Computed values

With HSE06 hybrid DFT, we obtain for monoclinic Yb₂MgF₆ (P2₁/c) a calculated band gap Eg of 2.31 eV.

Calculations on tetragonal Ca₂PtPb (P4/mmm) with DFT-LDA yield a magnetic moment of 0.00 μB/atom.

Calculations on FrPb2Ta3O10 (Amm2) with r2SCAN meta-GGA yield a theoretical density of 9.06 g/cm^3 and a formation energy ΔEcp relative to the most competing phases of 12 meV atom⁻¹.

With r2SCAN meta-GGA, we obtain for hexagonal ScCo₃B₂ (P6/mmm) a −ε1/ε2 at 633 nm of 0.11, a 633 nm reflectivity of 56 %, a daylight transmittance at a film thickness of 10 nm of 27 %, an ωp,mid/ωp,max (principal values) of 0.49 and a red-green coordinate a* minus yellow-blue coordinate b* of -4.